compound & space group & case & method & remark & result \\
\hline
Rh(CH$_2$CHCH$_2$)$_3$ adsorbed on Rh(111) already carrying 10.2 O adatoms per square nanometre & - & surface cell area 1.57 nm² & rev-vdW-DF2 & an adsorbed state may be short-lived & work function change on adsorption -1.99 eV \\
wurtzite GaN & - & H at an interstitial site next to an As-for-N substitution (H$_{i}$–As$_{N}$), charge 0, spin 1/2, about Cs symmetry, nucleus: N with 1 H at 1.06 Å and 3 Ga at 1.90 Å, 2.87 Å from the atom with the most spin & hybrid DFT (HSE06) & this charge is never the stable one & principal ¹⁴N hyperfine value (smallest in size) 52.2 MHz; principal ¹⁴N hyperfine value (middle in size) 52.3 MHz; principal ¹⁴N hyperfine value (largest in size) 79.5 MHz; core-polarization part of the isotropic ¹⁴N hyperfine coupling -8.30 MHz \\
a shorted capacitor of polar (Pca21) HfO2 (001) between Ru(0001) electrodes & - & 8 cation planes thick, hcp Ru strained to fit the film, abrupt single-domain model, polarization counted from cubic fluorite, polarized from bottom to top, with one O moved from the film's outermost layer into the electrode at the top interface, one per 79 Å², neutral cell & RPBE on r2SCAN+rVV10 geometries & the same calculation in r2SCAN+rVV10 missed its lab check; the electrode is strained by up to 6.4% & energy to move that O into the electrode 4.17 eV \\
F-43m InSb containing 4.5×10²⁰ cm⁻³ of Ge_In defects (3.12% of In sites) & - & periodic doping, neutral charge state, lattice vectors held at pristine r2SCAN+rVV10 values, SOC off & DFT (r2SCAN) & the same calculation in HSE06 missed its lab check; the sampled k-points may miss some valleys & rise of the absorption edge (undoped host with as many electrons in jellium) 1.010 eV; optical effective mass (undoped host with as many electrons in jellium) 0.180 m_e; unscreened plasma energy (undoped host with as many electrons in jellium) 1.86 eV \\
hydroxylated monoclinic HfO2(-111), with 2.3 terminal OH and 2.3 bridging OH per nm² & - & band of the Mo-C stretch of C bonded to Mo and O (the higher in wavenumber of 2 such; one mode per cell) at the reacting site after the step Mo(CO)6 → Mo(CO)5* + CO, 1.3 nm² cell & rev-vdW-DF2 & not checked against measurements; the product may have lower forms & infrared intensity (per cell, field normal to the surface) 6.7 km/mol \\
Si$_2$N$_2$O & Cmc2$_1$, #36 & P-for-Si substitution next to a C-for-N substitution (P$_{Si}$–C$_{N}$), charge +1, spin 1/2, about C1 symmetry, nucleus: Si with 1 O at 1.62 Å, 2 N at 1.71 to 1.72 Å and 1 C at 1.83 Å, 1.83 Å from the atom with the most spin, mean of 2 alike & r2SCAN on HSE06 geometries & - & net spin on the atom (in its Voronoi cell) 0.004 electrons \\
aqueous transformation of the reactants HF and In(OH)2(NHInCl2(H2O))(H2O) into the products In(OH)2(NH2)(H2O) and InFCl2(H2O) & - & pure water as a continuum only, non-dissociated solutes at 1 mol/L & ωB97M-V/SMD//B3LYP-D4 & checked against only a few measurements; the continuum hydrates HF too weakly & Gibbs energy of reaction at 25 °C -25.8 kJ/mol; electronic energy of reaction -5.7 kJ/mol \\
the reaction Ru(C2H5)Cp(CO)2* + O* → Ru(CH3CH)Cp(CO)2* + OH* on Ru(10-11) & - & - & r2SCAN+rVV10//rev-vdW-DF2 & the same calculation in rev-vdW-DF2 missed its lab check; the barrier may be far too high, as the path may not begin at the reactant's lowest pose & activation barrier from the separately adsorbed reactants 1.75 eV \\
gaseous PMe & - & name: methylphosphorus & binary-encounter-Bethe (BEB) theory on G0W0 levels//ωB97X-D3(BJ) & not checked against measurements & total electron-impact ionization cross section at 70 eV 7.19 Å²; total electron-impact ionization cross section at 100 eV 6.72 Å²; total electron-impact ionization cross section at 200 eV 5.03 Å²; total electron-impact ionization cross section at 500 eV 2.82 Å²; total electron-impact ionization cross section at 1000 eV 1.67 Å² \\
H$_3$O⁺-assisted cleavage of the Si–O bond by H$_3$PO$_4$ in water for the SiF$_3$-OSi(OH)$_3$ cluster model of SiO$_2$ & - & microsolvated by 3 additional H2O, c(preassociated etchant) = 1 mol/L, associative path & PBE0-D3(BJ)/SMD//B3LYP-D4 & this method missed its lab check; the change with temperature is unreliable & log10 of the Eyring rate per bond in s⁻¹ (80 °C, 1 mol/L of preassociated etchant) 1.8; log10 of the Eyring rate per bond in s⁻¹ (160 °C, 1 mol/L of preassociated etchant) 1.6 \\
hydrogen-terminated Si$_{0.5}$Ge$_{0.5}$(100) (2×1 reconstruction, one hydrogen atom at each end of every dimer) & - & band of the wag of CH2 bonded to C and N (3 modes per cell) at the reacting site after the step Si-H* + Hf(NEtMe)4 → Si-Hf(NEtMe)3* + HNEtMe, cell area 1.2 nm² & r2SCAN+rVV10 & one random arrangement of the alloy; the product may have lower forms & harmonic wavenumber of the band's lowest mode 1360 cm-1; harmonic wavenumber of the band's highest mode 1368 cm-1 \\
cubic In$_2$O$_3$ & - & Ir-for-In substitution (Ir$_{In}$), charge +2, spin 1, on the In site with 6 O at a mean 2.18 Å, about Ci symmetry, nucleus: O with 1 Ir at 2.01 Å and 3 In at 2.23 to 2.28 Å, 2.01 Å from the atom with the most spin, mean of 2 alike & r2SCAN on HSE06 geometries & in a test radical the isotropic part was over 25% off the all-electron value & isotropic ¹⁷O hyperfine coupling a -2.87 MHz; axial ¹⁷O hyperfine coupling b (A∥ = a + 2b) -3.66 MHz \\